First-principles data

Q: What does DFT (LDA) give for TiIrSi [Pnma]?
A: The volume per atom is 14.0 Å³/atom.

Task: estimate the hybrid DFT (HSE06) result for HfZr2Cu [P4/mmm].
Answer: lowest Γ-point phonon frequency excluding acoustic modes (imaginary reported as negative) 99.05 1/cm

Q: What does PET-OMAD-S (machine-learned potential) give for BaInAl [I4/mmm]?
A: The B0 is 27 GPa.

Task: estimate the hybrid DFT (HSE06) result for chalcopyrite copper aluminum disulfide.
Answer: calculated lowest direct band-gap energy E_dir 3.122 eV
Experimentally, CuAlS2 (I-42d) has a band gap of 3.5 eV (chalcopyrite).

Q: What does DFT (PBEsol) give for Y3PSe2 [P-3m1]?
A: The average DOS within approximately ±0.2 eV of the Fermi level is 0.403 states/eV per atom, the polycrystalline shear modulus in the Voigt-Reuss-Hill approximation is 49.79 GPa, the Hill Young's modulus EH is 125.5 GPa, the second-order elastic constant C11 is 152.5 GPa, the second-order elastic constant C12 is 44.74 GPa and the second-order elastic constant C13 is 66.76 GPa.

Q: What does MS1 give for Pb6SiO8 [F-43m]?
A: The median energy of optical transitions is 5.483 eV.

Task: estimate the DFT (PBEsol) result for CoCu2 [C2/m].
Answer: B0 182 GPa

Q: What does GFN1-xTB (tight binding) give for Ga5As4Sb [Imm2]?
A: The volume per atom is 25.0 Å³/atom.

Task: estimate the DFT (PBEsol) result for ordered Cd0.5Hg0.5S [Pmc2_1].
Answer: E_f -0.42 eV/atom

Task: estimate the DFT (PBEsol) result for MnWPt10 [C2/m] (remark: not the ground state; doubtful).
Answer: average DOS within approximately ±0.4 eV of the Fermi level 0.937 states/eV per atom and enthalpy of mixing ΔH_mix from the Cmmm end members WPt5 and MnPt5 -13.66 meV per atom

Q: What does r2SCAN+D3(BJ)-ATM give for CdHgC4N4Se2S2 [C2]?
A: The mean electronic dielectric constant ε∞ is 3.491 and the polarization-averaged long-wavelength refractive index is 1.869.

Task: estimate the hybrid DFT (HSE06) result for Cd2Si2AsN3 [C2].
Answer: calculated Eg 1.05 eV